Compound, Symmetry, System, Theory, Result
monoclinic CaMnTe2, C2/m, -0.75% uniaxial strain parallel to [010], GGA-PBE, total magnetic moment per atom 0.00 μB per atom
tetragonal PdNiZn2, P4/mmm, +1.6% uniaxial strain parallel to [110], PET-OMat-S (machine-learned potential), energy relative to the unstrained structure 0.915 meV/atom; uniaxial stress σ (positive in tension) 1.583 GPa